Simulation summary

hexagonal indium aluminum sulfide (InAlS3) in P61, #169 by Slack's formula on r²SCAN's elastic constants => lattice thermal conductivity at 300 K by Slack's formula 1.31 W/(m K)
monoclinic Fe(SeO3)F in P21/c, #14 by Slack's formula on r²SCAN+U's elastic constants => lattice thermal conductivity at 300 K by Slack's formula 2.36 W/(m K)
monoclinic strontium tin oxide (Sr2Sn3O8) in C2/m, #12 by Slack's formula on r²SCAN's elastic constants => lattice thermal conductivity at 300 K by Slack's formula 3.6 W/(m K)
orthorhombic lanthanum tin oxide (La2SnO5) in Pnma, #62 by Slack's formula on r²SCAN's elastic constants => lattice thermal conductivity at 300 K by Slack's formula 2.5 W/(m K)
hexagonal InGaO3 by Slack's formula on r²SCAN's elastic constants => lattice thermal conductivity at 300 K by Slack's formula 9.2 W/(m K)
SNAS (Sr3Al3NbSi2O14) by Slack's formula on r²SCAN's elastic constants => lattice thermal conductivity at 300 K by Slack's formula 5.2 W/(m K)
CuV5O12 in C2 by Slack's formula on r²SCAN+U's elastic constants => lattice thermal conductivity at 300 K by Slack's formula 2.4 W/(m K)
tetragonal lanthanum copper oxysulfide in P4/nmm, #129 by Slack's formula on r²SCAN's elastic constants => lattice thermal conductivity at 300 K by Slack's formula 5.4 W/(m K)
trigonal BaMnTeO6 in P312, #149 by Slack's formula on r²SCAN's elastic constants => lattice thermal conductivity at 300 K by Slack's formula 5.31 W/(m K)
wolframite-type manganese molybdate in P2/c, #13 by Slack's formula on r²SCAN+U's elastic constants => lattice thermal conductivity at 300 K by Slack's formula 2.1 W/(m K)
tetragonal zinc indium tin phosphide (ZnIn2SnP4) in I-4, #82 by Slack's formula on r²SCAN+rVV10's elastic constants => lattice thermal conductivity at 300 K by Slack's formula 6.45 W/(m K)
chalcopyrite copper aluminum disulfide by Slack's formula on r²SCAN+D3's elastic constants => lattice thermal conductivity at 300 K by Slack's formula 5.11 W/(m K)